r2SCAN+U predicts that Fe2NiO4 (space group I2_12_12_1) has a computed bandgap energy of 2.21 eV.

r²SCAN predicts that Mn2CoGe (space group Imm2) has a rigidity modulus of 44 GPa and an elastic modulus of 117 GPa.

r²SCAN gives AuReTiHf (space group P4/nmm) a rigidity modulus of 51 GPa and an elastic modulus of 140 GPa.

r2SCAN+rVV10 gives Ge2Bi5 (space group P1) an E_form of 0.06 eV/atom.

r2SCANh predicts that TiP2S6 (space group Fdd2) has an E_form of -0.72 eV/atom.

r2SCAN+rVV10 gives YbSiBr6 (space group P-1) (remark: the magnetic order is undecided) a net spin moment of 0.05 μ_B/atom.

r2SCAN+U gives La2NiInO6 (space group P21/m) a net spin moment of 0.00 μ_B/atom.

r2SCAN+U predicts that MnSr3SbF5 (space group P6_3mc) has a theoretical density of 4.50 g/cc and a decomposition energy (negative if stable) of 56 meV per atom.

r2SCAN+U gives SrCu3O4 (space group Pm-3n) a computed minimum direct band gap of 1.13 eV.

r²SCAN predicts that NaNi3Te2O12 (space group P-3) (remark: the magnetic order is undecided) has a maximum local magnetic moment of 1.85 Bohr magnetons, a saturation magnetic polarisation Js of 0.18 T, an absolute value of the spin polarization at EF of 100 % and an energy gain of the FM state over the most stable alternative spin configuration of 2 meV per magnetic atom.

In experiments on Mn2Er (P63/mmc), the density is 8.83 g/cm³ (MgZn2 type, X-ray density, X-ray powder diffraction). r²SCAN predicts that Mn2Er (space group P6_3/mmc) has a theoretical density of 7.89 g/cc, a decomposition energy (negative if stable) of 11 meV per atom and a DOS at EF of 0.75 per eV per atom.

r²SCAN gives Al2Mn3Si (space group C2/m) a net spin moment of 0.00 μ_B/atom.

r²SCAN predicts that CrAgGe2 (space group Amm2) has an E_form of 0.04 eV/atom.

r2SCAN+U gives Tc3Mo4TaLi7O24 (space group R3) a V/N of 10.4 Å^3/atom.

r2SCANh gives Ba2Sm2ZnNiMnFeO10 (space group P-4m2) (remark: 4f moments left out) a maximum local magnetic moment of 3.73 Bohr magnetons and an energy gain of the FM state over the most stable alternative spin configuration of -90 meV per magnetic atom.

r²SCAN predicts that NiCo3U4 (space group P-4m2) has a theoretical density of 16.48 g/cc, a decomposition energy (negative if stable) of -51 meV per atom, an E_coh per atom of 5.31 eV/atom and a DOS at EF of 0.64 per eV per atom.